Simulation summary

[hybrid DFT (HSE06)] Cs18Cu7O8Te5 (No. 1): Eg^HSE06 = 1.00 eV
[hybrid DFT (HSE06)] CsVO2 (No. 122): Eg^HSE06 = 1.58 eV
[hybrid DFT (HSE06)] cobalt(III) oxide (No. 12): Eg^HSE06 = 2.72 eV; vs observed: Co2O3 (phase not stated): band gap 1.8 eV (approximate value)
[hybrid DFT (HSE06)] BaSrNi2O4 (C2/m): Eg^HSE06 = 1.09 eV
[hybrid DFT (HSE06)] ankerite (CaFe(CO3)2): Eg^HSE06 = 3.94 eV
[hybrid DFT (HSE06)] K5Ag3F12 (No. 148): Eg^HSE06 = 1.15 eV
[hybrid DFT (HSE06)] K2MnIrO6 (No. 146): Eg^HSE06 = 1.54 eV
[hybrid DFT (HSE06)] CuPt3O6 (No. 65): Eg^HSE06 = 0.15 eV